Computed values

At the DFT-r2SCAN level, Eu2Ta2O7Cl2 (#12) shows a field gradient Vzz (Ta) of 14.2 ×10²¹ V/m², a field gradient's asymmetry (Ta) of 0.02, a quadrupole coupling size (Ta) of 1087 MHz, a highest NQR line (Ta) of 233 MHz, a field gradient Vzz (Cl) of 2.98 ×10²¹ V/m² and a field gradient's asymmetry (Cl) of 0.63.

According to r2SCAN+rVV10, Ba6BiP2Br3 (#12) has a field gradient Vzz (Bi) of 12.9 ×10²¹ V/m², a field gradient's asymmetry (Bi) of 0.35, a quadrupole coupling size (Bi) of 132 MHz, a highest NQR line (Bi) of 21.7 MHz, a field gradient Vzz (P) of 1.26 ×10²¹ V/m² and a field gradient's asymmetry (P) of 0.36.

At the DFT-r2SCAN level, Sc8Zr2In (C2/m) shows a field gradient Vzz (Zr) of -1.39 ×10²¹ V/m², a field gradient's asymmetry (Zr) of 0.46, a quadrupole coupling size (Zr) of 5.91 MHz, a highest NQR line (Zr) of 1.71 MHz, a field gradient Vzz (In) of 2.81 ×10²¹ V/m² and a field gradient's asymmetry (In) of 0.95.

At the r2SCAN+U+rVV10 level, CsTi(C2O4)2·5H2O (#11) shows a field gradient Vzz (Cs) of -9.84 ×10²¹ V/m², a field gradient's asymmetry (Cs) of 0.04, a quadrupole coupling size (Cs) of 0.816 MHz, a highest NQR line (Cs) of 0.175 MHz, a field gradient Vzz (Ti) of 8.07 ×10²¹ V/m² and a field gradient's asymmetry (Ti) of 0.13.

At the DFT-r2SCAN level, Cu4CoS4 (#121) shows a field gradient Vzz (Co) of -0.85 ×10²¹ V/m², a field gradient's asymmetry (Co) of 0.36, a quadrupole coupling size (Co) of 8.62 MHz, a highest NQR line (Co) of 1.82 MHz, a field gradient Vzz (S) of 4.13 ×10²¹ V/m² and a field gradient's asymmetry (S) of 0.16.

According to DFT-r2SCAN, CsRb2Al3F12 (#166) has a field gradient Vzz (Cs) of -0.83 ×10²¹ V/m², a field gradient's asymmetry (Cs) of 0.00, a quadrupole coupling size (Cs) of 0.068 MHz, a highest NQR line (Cs) of 0.015 MHz, a field gradient Vzz (Rb) of -4.92 ×10²¹ V/m² and a field gradient's asymmetry (Rb) of 0.00.

According to DFT-r2SCAN, Sr3Cu2Al7 (#166) has a field gradient Vzz (Cu) of -1.03 ×10²¹ V/m², a field gradient's asymmetry (Cu) of 0.00, a quadrupole coupling size (Cu) of 5.48 MHz and a highest NQR line (Cu) of 2.74 MHz.

According to r2SCAN+rVV10, Li2TlNp3Se6 (C2/m) has a field gradient Vzz (Li) of 0.016 ×10²¹ V/m², a field gradient's asymmetry (Li) of 0.45, a quadrupole coupling size (Li) of 0.015 MHz, a highest NQR line (Li) of 0.008 MHz, a field gradient Vzz (Tl) of -2.18 ×10²¹ V/m² and a field gradient's asymmetry (Tl) of 0.03.